Calculated properties

| Compound | Symmetry | Theory | Result |
|---|---|---|---|
| monoclinic FeNiCa$_2$O$_6$ | C2/m | r²SCAN+U | nearest neighbours (Fe–O) 1.88 Å; nearest neighbours (Ni–O) 1.91 Å; nearest neighbours (Ca–O) 2.31 Å |
| rhombohedral HgFr$_4$As$_2$ | R$\bar{3}$m | HSE06 | calculated least direct gap 1.18 eV; calculated band gap with spin-orbit coupling 0.82 eV; calculated least direct gap with spin-orbit coupling 1.04 eV |